Calculated properties

Compound & Space group & System & Theory & Distance of the dopant's acceptor level from the nearer band edge [eV] \\
\hline
scheelite-type ScVO4 & I4_1/a, tetragonal & Mg on the Sc site & derived from HSE06, and from the study of a defect (r2SCAN, against HSE06's band edges) & 0.92 \\
wurtzite ZnSe & - & Li on the Zn site & derived from HSE06 and from a hydrogen-like model (on r2SCAN's band mass) & 0.11 \\
Hf7TiO16 & P-1 & Sc on Hf's site & derived from HSE06, and from the study of a defect (r2SCAN, against HSE06's band edges) & 0.88 \\
rhombohedral ZnAlPS & R3m, rhombohedral & Be on the Al site & derived from HSE06, and from the study of a defect (r2SCAN, against HSE06's band edges) & 0.19 \\